Simulation summary

compound; space group; case; theory; Mn local moment for q = +1 (PAW sphere) [Bohr magnetons]; Mn local moment for q = 0 (PAW sphere) [Bohr magnetons]; Mn local moment for q = -1 (PAW sphere) [Bohr magnetons]; Mn local moment for q = -2 (PAW sphere) [Bohr magnetons]; Mn local moment for q = -3 (PAW sphere) [Bohr magnetons]
rhombohedral lithium metaniobate; R3c, no. 161; manganese on the niobium site (MnNb); DFT (r2SCAN); 1.37; 2.11; 2.76; 3.62; 4.32